First-principles data

According to harmonic transition-state theory on RPBE//rev-vdW-DF2, the reaction Ti(NH3)CpCl3* → Ti(NH3)CpCl2* + Cl* on N/Ti-terminated TiN(100) has a log10 k_fwd (s⁻¹) at 200 °C of 8.0, a log10 k_fwd (s⁻¹) at 300 °C of 9.0, a log10 k_fwd (s⁻¹) at 400 °C of 9.7 and a common logarithm of the rate constant of the back reaction in s⁻¹ per site, at 300 °C and unit coverages of 13.1.
At the harmonic transition-state theory on optB88-vdW//rev-vdW-DF2 level, the formation of TiCpCl2* and AlCl3* from TiCpCl3* and AlCl2* on the Al-terminated γ-TiAl(110) slab (remark: the same calculation in rev-vdW-DF2 missed its lab check on barriers; the program warned about an electronic state; the saddle is only one stage's, and another may be higher; a lower minimum lies just before the saddle; DFT didn't follow the whole path) shows a log10 of the forward rate constant in site⁻¹ s⁻¹ at 200 °C and unit coverages of 10.9, a log10 of the forward rate constant in site⁻¹ s⁻¹ at 300 °C and unit coverages of 11.1 and a log10 of the forward rate constant in site⁻¹ s⁻¹ at 400 °C and unit coverages of 11.3.
According to harmonic transition-state theory on r2SCAN+rVV10//rev-vdW-DF2, HCHO* decomposition to CH2* + O* over Mo/N-terminated β-Mo2N(001) (remark: the same calculation in rev-vdW-DF2 missed its lab check on barriers) has a log10 k_fwd (s⁻¹) at 200 °C of 1.7, a log10 k_fwd (s⁻¹) at 300 °C of 3.8, a log10 k_fwd (s⁻¹) at 400 °C of 5.2, a common logarithm of the rate constant of the back reaction in s⁻¹ per site, at 300 °C and unit coverages of -1.8 and a log10 of the fraction of gas-phase collisions with the surface that lead to reaction at 300 °C of 0.0.
At the harmonic transition-state theory on r2SCAN+rVV10//rev-vdW-DF2 level, the splitting of cyclo[C(CH3)CH2CH2CH2CH] into cyclo[C(CH3)CH2CH2CHCH] and atomic hydrogen on silicon-terminated PtSi(011) (all species adsorbed, axes b < a < c) (remark: the same calculation in rev-vdW-DF2 missed its lab check on barriers; the saddle is mainly another motion than the bond's breaking) shows a log10 k_fwd (s⁻¹) at 200 °C of 0.3, a log10 k_fwd (s⁻¹) at 300 °C of 2.7, a log10 k_fwd (s⁻¹) at 400 °C of 4.4, a common logarithm of the rate constant of the back reaction in s⁻¹ per site, at 300 °C and unit coverages of 0.0 and a log10 of the fraction of gas-phase collisions with the surface that lead to reaction at 300 °C of 0.0.
At the harmonic transition-state theory on rev-vdW-DF2 level, the reaction COOH* → CO2* + H* on Ru(10-11) (remark: this method missed its lab check on barriers) shows a log10 k_fwd (s⁻¹) at 200 °C of 6.6, a log10 k_fwd (s⁻¹) at 300 °C of 7.8, a log10 k_fwd (s⁻¹) at 400 °C of 8.6 and a common logarithm of the rate constant of the back reaction in s⁻¹ per site, at 300 °C and unit coverages of 4.1.
At the harmonic transition-state theory on r2SCAN+rVV10//rev-vdW-DF2 level, the reaction cyclo[CH2CH2CH2CH2CH]* → cyclo[CH2CH2CH2CHCH]* + H* on Sc/Si-terminated ScSi(010) (axes c < a < b) (remark: the same calculation in rev-vdW-DF2 missed its lab check on barriers; the program warned about an electronic state) shows a log10 k_fwd (s⁻¹) at 200 °C of 6.0, a log10 k_fwd (s⁻¹) at 300 °C of 7.3, a log10 k_fwd (s⁻¹) at 400 °C of 8.2 and a common logarithm of the rate constant of the back reaction in s⁻¹ per site, at 300 °C and unit coverages of 9.1.
At the harmonic transition-state theory on RPBE//rev-vdW-DF2 level, the elementary step CH3OH* → CH2OH* + H* over Mo(110) in the presence of 1.7 adsorbed PhEt molecules per nm² (1.75 nm² cell, PhEt: ethylbenzene) (remark: the search may have missed a lower arrangement of the layer; the reactant is unbound in this method, so this means little) shows a log10 k_fwd (s⁻¹) at 200 °C of 4.3, a log10 k_fwd (s⁻¹) at 300 °C of 5.6 and a log10 k_fwd (s⁻¹) at 400 °C of 6.6.
At the harmonic transition-state theory on optB88-vdW//rev-vdW-DF2 level, the surface reaction CCC_ads → C2_ads + C_ads over Rh(111) (remark: the same calculation in rev-vdW-DF2 missed its lab check on barriers; the barrier may be too low, as DFT didn't follow the whole path) shows a log10 k_fwd (s⁻¹) at 200 °C of 0.3, a log10 k_fwd (s⁻¹) at 300 °C of 2.5, a log10 k_fwd (s⁻¹) at 400 °C of 4.1 and a common logarithm of the rate constant of the back reaction in s⁻¹ per site, at 300 °C and unit coverages of 0.8.
According to harmonic transition-state theory on optB88-vdW//rev-vdW-DF2, CHNH2* → CNH2* + H* on the Si-terminated NiSi2(111) surface (remark: the same calculation in rev-vdW-DF2 missed its lab check on barriers) has a log10 k_fwd (s⁻¹) at 200 °C of -1.8, a log10 k_fwd (s⁻¹) at 300 °C of 0.8, a log10 k_fwd (s⁻¹) at 400 °C of 2.6 and a common logarithm of the rate constant of the back reaction in s⁻¹ per site, at 300 °C and unit coverages of 6.0.
At the harmonic transition-state theory on RPBE//rev-vdW-DF2 level, the reaction CH2C(CH2)NC(CH3)NC(CH2)CH2* → CH2C(CH)NC(CH3)NC(CH2)CH2* + H* on Ni-terminated δ-Ni2Si(100) (axes b < a < c) shows a log10 k_fwd (s⁻¹) at 200 °C of 3.7, a log10 k_fwd (s⁻¹) at 300 °C of 5.3, a log10 k_fwd (s⁻¹) at 400 °C of 6.4 and a common logarithm of the rate constant of the back reaction in s⁻¹ per site, at 300 °C and unit coverages of 9.6.
At the harmonic transition-state theory on optB88-vdW//rev-vdW-DF2 level, COH* → CO* + H* on Ir(111) (remark: the same calculation in rev-vdW-DF2 missed its lab check on barriers) shows a log10 k_fwd (s⁻¹) at 200 °C of 2.5, a log10 k_fwd (s⁻¹) at 300 °C of 4.3, a log10 k_fwd (s⁻¹) at 400 °C of 5.6 and a common logarithm of the rate constant of the back reaction in s⁻¹ per site, at 300 °C and unit coverages of -4.0.
At the harmonic transition-state theory on optB88-vdW//rev-vdW-DF2 level, the elementary step CH3F* → CH3* + F* on the Si-terminated (011) surface of MnP-type RhSi (axes b < a < c) (remark: the same calculation in rev-vdW-DF2 missed its lab check on barriers; a structure isn't fully relaxed) shows a log10 k_fwd (s⁻¹) at 200 °C of 8.5, a log10 k_fwd (s⁻¹) at 300 °C of 9.2, a log10 k_fwd (s⁻¹) at 400 °C of 9.7, a common logarithm of the rate constant of the back reaction in s⁻¹ per site, at 300 °C and unit coverages of -13.3 and a log10 of the fraction of gas-phase collisions with the surface that lead to reaction at 300 °C of -2.6.
According to harmonic transition-state theory on r2SCAN+rVV10//rev-vdW-DF2, the reaction Cu(dmap)* → Cu(CH3N(CH3)CH2C(CH3)O)* + H* on Cu(111) (dmap: 1-dimethylamino-2-propoxide) (remark: the same calculation in rev-vdW-DF2 missed its lab check on barriers; the barrier may be too low, as DFT didn't follow the whole path) has a log10 k_fwd (s⁻¹) at 200 °C of 0.8, a log10 k_fwd (s⁻¹) at 300 °C of 3.1, a log10 k_fwd (s⁻¹) at 400 °C of 4.8 and a common logarithm of the rate constant of the back reaction in s⁻¹ per site, at 300 °C and unit coverages of 4.4.
According to harmonic transition-state theory on rev-vdW-DF2, the reaction Nb(cyclo[CCHCHCHCH])(CO)4* → Nb(CO)4* + cyclo[CCHCHCHCH]* on Si-terminated NbSi2(10-12) (remark: this method missed its lab check on barriers; the surface itself rearranges) has a log10 k_fwd (s⁻¹) at 200 °C of 4.1, a log10 k_fwd (s⁻¹) at 300 °C of 6.2, a log10 k_fwd (s⁻¹) at 400 °C of 7.6 and a common logarithm of the rate constant of the back reaction in s⁻¹ per site, at 300 °C and unit coverages of -2.5.
At the harmonic transition-state theory on r2SCAN+rVV10//rev-vdW-DF2 level, the reaction Al(CH3CH(CH2)CH3)3* + TiF4* → Al(CH3CH(CH2)CH3)3F* + TiF3* on Al-terminated Al3Ti(110) (remark: the same calculation in rev-vdW-DF2 missed its lab check on barriers; may include the slab's own magnetism; the saddle is only one stage's, and another may be higher; DFT didn't follow the whole path) shows a log10 of the forward rate constant in site⁻¹ s⁻¹ at 200 °C and unit coverages of -1.8, a log10 of the forward rate constant in site⁻¹ s⁻¹ at 300 °C and unit coverages of 0.8, a log10 of the forward rate constant in site⁻¹ s⁻¹ at 400 °C and unit coverages of 2.7 and a common logarithm of the rate constant of the back reaction in s⁻¹ per site, at 300 °C and unit coverages of 2.0.
At the harmonic transition-state theory on rev-vdW-DF2 level, the reaction CH4* → CH3* + H* on Si-terminated ZrSi2(021) (axes c < a < b) (remark: this method missed its lab check on barriers) shows a log10 k_fwd (s⁻¹) at 200 °C of -1.8, a log10 k_fwd (s⁻¹) at 300 °C of 0.2, a log10 k_fwd (s⁻¹) at 400 °C of 1.6, a common logarithm of the rate constant of the back reaction in s⁻¹ per site, at 300 °C and unit coverages of -4.3 and a log10 of the fraction of gas-phase collisions with the surface that lead to reaction at 300 °C of -11.1.